r2SCAN+rVV10 run on Zn₃MnTe₄ (P4̄2m) finished: net magnetic moment μ = 0.0 μB per atom
PBEsol run on 2H-Si₀.₅Ge₀.₅ finished: volume = 21 Å^3/atom
MACE-MPA-0 (machine-learned potential) run on PdCs₂O₂ (Cmc2₁) finished: frequency of the lowest Γ-point optical mode (negative values denote imaginary frequencies) = 10.93 1/cm
LDA run on alpha-manganese selenide (Fm3̄m) (remark: not the ground state; without LO-TO splitting) finished: ω_max(Γ) = 204 1/cm